Computed values

## Ni<sub>2</sub>AuSn<sub>4</sub> in R-3m, (10-11)-oriented surface, slab thickness = 7.2 Å
r2SCAN results
electronic DOS in a window of about ±0.2 eV centered on the Fermi energy: 0.402 states/eV per atom

## cubic Hf3N4 in I-43d, W substituting for Hf, 1 in 12
optB88-vdW results
calculated widest band gap in the vicinity of the Fermi level: 0.541 eV
calculated electronic gap between occupied and empty levels: 0.000 eV
experiment: undoped Hf3N4 (cubic (c-Hf3N4), I-43d): band gap = 1.8 eV